DFT results

r2SCAN gives Be1 Ca1 N4 Si2 (I-4) an effective mass of electrons of 0.78 mₑ.

revTPSS predicts that Al1 In3 N3 Sb1 (Cm) has a DOS within ~0.2 eV of E_F of 0.050 states/eV per atom.

vdW-DF3-opt1 predicts that lanthanum(II) bromide (LaBr₂) (R3m) (+2.4% biaxial strain in the (0001) plane) (remark: doubtful: the average over energy may be far from the value at the Fermi level itself, and can even change the other way) has a DOS within ~0.2 eV of E_F of 1.512 states/eV per atom.

r2SCAN gives Cd3 S2 Se4 Zn3 (P3m1) (-1.6% uniaxial strain along [1-100]) (remark: without LO-TO splitting) a maximum zone-center phonon frequency (no LO-TO splitting) of 322 cm⁻¹.

PBEsol predicts that chalcopyrite ZnGeP2 (I-42d) (-1% biaxial strain in the (110) plane) has a lowest zone-center optical phonon frequency (negative if imaginary) of 91.25 cm⁻¹.

r2SCAN gives As1 B1 Ga1 Sb1 (Pmm2) a heat of formation of 0.10 eV/atom.

mBJ gives Al2 S1 Se1 Te1 (Cm) a computed smallest valence-to-conduction band gap at the same k-point of 2.092 eV.

PBEsol gives Pb4 S2 Sn1 Te3 (Cm) a mean radius of the first coordination shell around the lead site of 3.134 Å.